Formula & System & Functional & Remark & Stable charge across the gap of Si [e] \\
\hline
Si vacancy decorated with 4 H atoms near the interface of HfSiO4 on Si(001) & in the silicon, 3.1 Å away from interface 1 with HfSiO4, top (001) face & HSE06 hybrid DFT & one site in one model; shallow levels aren't counted & 0.00 \\